DFT results

With DFT (HSE06), we obtain for Y2V2O7 [Fd-3m] an energy gap Eg of the HSE06 starting point for one-shot GW of 2.04 eV.
With r²SCAN, we obtain for a (10-10)-oriented surface of zinc titanium nitride (ZnTi4N3) [P6_3/mmc] a surface energy of 1.78 J/m².
Calculations on barium manganese sulfide (Ba2MnS3) [Pnma] with r²SCAN yield a formation enthalpy of -2.03 eV atom⁻¹.
With r²SCAN, we obtain for monoclinic zinc diarsenide a modulus of elasticity in shear of 35 GPa and an E-modulus of 87 GPa.
Calculations on intermetallic Sc2CoIn [P4/mmm] with r²SCAN yield a modulus of elasticity in shear of 53 GPa and an E-modulus of 131 GPa.
Calculations on lanthanum zinc nickel oxide (La2ZnNiO6) [R-3] with r2SCAN+U yield a calculated E_gap of 1.26 eV.
Calculations on YI2Cl [C2/m] with r2SCAN+rVV10 yield an incompressibility of 10 GPa.
Calculations on intermetallic Sc2Fe3Ga4 [Fmmm] with r²SCAN yield a V/N of 15.4 Å3/atom.